Calculated properties

Within r2SCAN+U, BiMnInO₆ in P3̄1c (at 600 K) is found to have a 3rd-order/2nd-order force ratio in percent for thermal displacements with classical statistics of 20, a four-phonon percentage of the total scattering rate of heat-carrying phonons of 7 and a percent of lattice heat conduction due to interband phonon tunneling of 8.
K2LiCdCl5 in Cmc21 was studied in r2SCAN+rVV10 (remark: without LO-TO splitting), where its ω_max(Γ) equals 456 cm^-1.